Pb4SSe2Te (C2/m) by HSE06 hybrid DFT (remark: doubtful) -> hole mass (harmonic mean over directions) 0.138 m_e
tetragonal TiMoCo6 (P4/mmm) by DFT (PBEsol) -> volume 11 Å³ per atom
tetragonal SrAl2Te4 (I422), on the lattice of CaAl2Te4 by HSE06 hybrid DFT -> theoretical band gap 2.2 eV
Sr4SeTe3 (Cmmm) by PET-OMat-S (machine-learned potential) -> formation energy -1.8 eV per atom
tetragonal Ba4AsBiO (I4mm) by TASK -> theoretical band gap 1.7 eV
monoclinic SnTi2Se6 (C2/m) by rVV10 -> formation energy -0.8 eV per atom
tetragonal Ga2SiS (I-42d) by DFT (PBEsol) -> lowest optical phonon at the zone centre (negative if imaginary) 78.78 cm⁻¹, mean electronic relative permittivity 12.07, long-wavelength refractive index (mean over directions) 3.474
hexagonal RhIn (P63/mmc), on the lattice of PdIn by HSE06 hybrid DFT -> theoretical band gap 0.0 eV
monoclinic K2CaCd2Te4 (C2/m) by MACE-MPA-0 (machine-learned potential) -> bulk modulus 17 GPa
CdGe2As2 (R-3m) by r2SCAN+rVV10+SOC -> volume 21 Å³ per atom
trigonal Al3PSb2 (P3m1) by HSE06 hybrid DFT -> volume 26 Å³ per atom
orthorhombic Rb2K2Sr3CaSb4 (Fmm2) by optB88-vdW -> formation energy -0.8 eV per atom